Calculated properties

When Ti on C's site in 3C-SiC (space group F-43m) (charge +1, 1 unpaired electron, Ti relaxed off the site, like an interstitial beside a vacancy, no free-carrier scattering, 1e20 defects/cm³) is calculated with PBEsol (partly with r2SCAN force constants) + T-matrix and Boltzmann transport (remark: the same calculation in r2SCAN missed its lab check on dopants that give free carriers; the defect's scattering is probably a little low; leaves out scattering by the defect's spin or reorientation; may not be converged in the phonon mesh; from a small supercell, whose images affect the defect strongly; sensitive to a small gap between the defect's levels), the phonon thermal conductivity at room temperature with defect-induced force-constant changes but no mass difference is 196 W/m·K.